{"compound": "monoclinic C12H13ClN2O3", "space_group": "#4", "method": "r2SCAN+rVV10", "nearest neighbours (C–H) [Å]": 1.08, "nearest neighbours (O–N) [Å]": 1.22, "nearest neighbours (C–N) [Å]": 1.31, "nearest neighbours (C–O) [Å]": 1.31, "nearest neighbours (C–C) [Å]": 1.39, "nearest neighbours (C–Cl) [Å]": 1.68}